crystal; symmetry; theory; result
hexagonal Laves phase HfAl2; -; GGA-PBEsol; mean atomic volume 17.0 Å3/atom
ordered BiIn0.5Ga0.5O3; P-6m2; r2SCAN meta-GGA; calculated direct band gap 2.244 eV